Simulation summary

SrGe7N10 (space group Pc) | r²SCAN | electrons per atom (filled shells, Ge 4s): 0.8 | band centre from the valence band top (filled shells, Ge 4s): -9.85 eV | electrons per atom (filled shells, Ge 4p): 1.2 | band centre from the valence band top (filled shells, Ge 4p): -4.41 eV | electrons per atom (filled shells, N 2p): 4.4 | band centre from the valence band top (filled shells, N 2p): -2.95 eV
FeNi3Zn2 (space group P4/mmm) | r²SCAN | electrons per atom (filled shells, Fe 3d): 6.6 | band centre from the Fermi level (filled shells, Fe 3d): -3.32 eV | electrons per atom (filled shells, Ni 3d): 9.0 | band centre from the Fermi level (filled shells, Ni 3d): -2.02 eV | electrons per atom (filled shells, Zn 3d): 10 | band centre from the Fermi level (filled shells, Zn 3d): -7.49 eV